Simulation summary

CeNi2As2 [I4/mmm] | PBEsol | atomic volume: 16.0 Å³/atom